Calculated properties

Compound; System; Method; Remark; Result
reaction Ru(chd)(CO)3* → Ru(cyclo[CH2CHCHCHCHCH])(CO)3* + H* on Ru(0001) precovered with 7.5 NH per nm²; 1.59 nm² cell, chd: 1,3-cyclohexadiene; rev-vdW-DF2; a lower path, on which other bonds change too, may exist; "C–H distance in the transition state, breaking bond 1.43 Å; modulus of the imaginary harmonic frequency of the transition structure on a rigid slab 662 1/cm; q_Bader(ads) at the TS -1.37 e; ΔE_ZPE‡ for the forward reaction -0.21 eV"
reaction MoH2(EtCp)2* + O* → MoH2(cyclo[C(CH2CH2)CHCHCHCH])(EtCp)* + OH* on Mo(110); -; rev-vdW-DF2; -; "C–H distance in the transition state, breaking bond 1.51 Å; H-O bond length in the transition state (forming bond) 1.22 Å; modulus of the imaginary harmonic frequency of the transition structure on a rigid slab 1343 1/cm; q_Bader(ads) at the TS -2.39 e; ΔE_ZPE‡ for the forward reaction -0.17 eV"